Computed values

DFT (r2SCAN) run on Li2CaRh4Ge2 (I4/mmm, No. 139) finished: mean atomic volume = 15.4 Å^3/atom
r2SCAN+D4 run on PtTe (R-3m, No. 166) finished: density = 11.63 g/cm^3, energy above the convex hull of competing phases = -6 meV/atom, N(EF) = 0.44 per eV per atom
DFT (r2SCAN) run on CaRu3Ge2 (P6/mmm), no spin finished: ΔEf = -0.25 eV/atom
r2SCAN+U run on CrF3 (Im-3) finished: ΔEf = -3.00 eV/atom; vs measured: CrF3 (hexagonal, R-3c): formation enthalpy -1159 kJ/mol (298 K)
r2SCAN+U run on ilmenite-type NiTiO3 finished: ΔEf = -2.48 eV/atom; vs measured: formation enthalpy -1201 kJ/mol (298 K)
constrained RPA (on PBEsol's bands without spin) run on CsNi2F6 (Fd-3m, No. 227) finished: constrained-RPA on-site interaction U for the frontier d manifold = 6.7 eV, cRPA Hund's coupling J for the frontier d bands = 0.59 eV, cRPA U/W ratio of the frontier d bands = 2.49
DFT (r2SCAN) run on UTaN2 (P63/mmc, No. 194), spin polarisation off finished: ΔEf = -1.30 eV/atom
PBEsol+DMFT at 600 K with a fixed double counting, paramagnetic run on NbMnSi (P-62m, No. 189), double counting: fixed, kelvin: 600 finished: calculated paramagnetic-phase band gap from dynamical mean-field theory = 0.0 eV, ratio of the DMFT effective mass to the band mass = 3.1, Sommerfeld parameter γ per f.u. in dynamical mean-field theory (DMFT) = 25.6 mJ/(mol K²), largest long-lived local moment of the paramagnet along a single axis from dynamical mean-field theory = 1.6 μB, maximum DMFT instantaneous local moment √⟨m_z²⟩ = 2.45 μB
DFT (r2SCAN) run on ordered EuGa0.5Al1.5 (R-3m, No. 166) finished: calculated band-gap energy = 0.00 eV
DFT (r2SCAN) run on Ca2ReTcO6 (P21, No. 4) finished: maximum local magnetic moment = 1.19 μB, magnetisation μ0M = 0.00 T
DFT (r2SCAN) run on ScSbTe (P4/nmm), no spin finished: ΔEf = -0.97 eV/atom
derived from the RPA on formation and cohesion (on PBEsol's orbitals) run on ordered Zr0.5Ti0.5Si (Pmc21, No. 26) finished: gravimetric heat of formation (RPA, exothermic positive) = 1.574 kJ/g